{"formula": "NbW4", "sg": "R-3m", "xc": "rSCAN", "average DOS within approximately ±0.4 eV of the Fermi level [states/eV per atom]": 0.386}
{"formula": "Ga₂NP", "sg": "P3m1", "case": "Ge substitutional on Ga (next to 1 N), 1/18 substitution", "xc": "DFT-PBEsol", "average DOS within approximately ±0.4 eV of the Fermi level [states/eV per atom]": 0.065}
{"formula": "RuCo₃Si₄ (ruthenium cobalt silicide)", "sg": "R3", "xc": "WC", "remark": "doubtful", "average DOS within approximately ±0.4 eV of the Fermi level [states/eV per atom]": 0.523, "electron spin polarization in an energy window around EF [%]": -19.34}
{"formula": "Mg₁₄MoGa intermetallic", "sg": "Amm2", "case": "neutral Mg vacancy (site 4 of 7), supercell of 32 atoms", "xc": "DFT (r2SCAN)", "average DOS within approximately ±0.4 eV of the Fermi level [states/eV per atom]": 0.515}
{"formula": "Sn2Si3C4Ge", "sg": "P3m1", "case": "N substituting for C (next to 3 Si and 1 Sn), 1 in 16", "xc": "PBE+D3", "average DOS within approximately ±0.4 eV of the Fermi level [states/eV per atom]": 0.123}
{"formula": "W5Ge2Si8", "sg": "I4mm", "case": "Nb substituting for W (site 5 of 5), 20% Nb", "xc": "DFT-PBEsol", "average DOS within approximately ±0.4 eV of the Fermi level [states/eV per atom]": 0.202}
{"formula": "CrSi (chromium silicide)", "sg": "P2₁3", "xc": "DFT-PBEsol", "average DOS within approximately ±0.4 eV of the Fermi level [states/eV per atom]": 0.982}
{"formula": "Fe₂CoNi intermetallic", "sg": "Pmm2", "case": "Al substitutional on Ni (next to 3 Co, 8 Fe and 1 Ni), 1/6 substitution", "xc": "DFT-PBEsol", "average DOS within approximately ±0.4 eV of the Fermi level [states/eV per atom]": 1.102, "net magnetic moment of the simulation cell (spin only) [μ_B]": 39.66, "largest atomic spin magnetic moment [μ_B]": 2.402}
{"formula": "CoNiSi4", "sg": "R-3m", "xc": "LDA (VWN)", "average DOS within approximately ±0.4 eV of the Fermi level [states/eV per atom]": 0.191}
{"formula": "Heusler SnFe₂Ti", "xc": "DFT-PBEsol", "average DOS within approximately ±0.4 eV of the Fermi level [states/eV per atom]": 0.407}
{"formula": "AgAl₅ intermetallic", "sg": "C2/m", "xc": "DFT (r2SCAN)", "average DOS within approximately ±0.4 eV of the Fermi level [states/eV per atom]": 0.332}
{"formula": "Nb₃Co₄Al₅ intermetallic", "sg": "Pm", "xc": "DFT-PBEsol", "average DOS within approximately ±0.4 eV of the Fermi level [states/eV per atom]": 0.850}
{"formula": "Ta₂ZnSi (tantalum zinc silicide)", "sg": "Pmmm", "xc": "DFT-PBEsol", "average DOS within approximately ±0.4 eV of the Fermi level [states/eV per atom]": 0.448}
{"formula": "ordered WS₀.₇₅Te₁.₂₅", "sg": "Pm", "xc": "r2SCAN+D3(BJ)", "average DOS within approximately ±0.4 eV of the Fermi level [states/eV per atom]": 0.229}
{"formula": "Ti2HfCN2", "sg": "Imm2", "case": "neutral Hf vacancy, 30-atom cell", "xc": "DFT (r2SCAN)", "average DOS within approximately ±0.4 eV of the Fermi level [states/eV per atom]": 0.270}
{"formula": "TiMoSi₂ (titanium molybdenum silicide)", "sg": "Pmn2₁", "case": "neutral Mo-on-Ti antisite, supercell of 32 atoms", "xc": "DFT-PBEsol", "average DOS within approximately ±0.4 eV of the Fermi level [states/eV per atom]": 0.597}